CdBiAsO5 (P-1), biaxial ε∥ = +1.5%, (001) plane by DFT-PBEsol -> me* 1.27 m_0
Ba2TaNbO7 (Amm2), on the lattice of Sr2TaNbO7 by DFT-r2SCAN -> me* 0.92 m_0
InAlTe2 (Cm) by SCAN -> me* 0.30 m_0
BaSiO3 (R-3m) by DFT-r2SCAN -> me* 0.42 m_0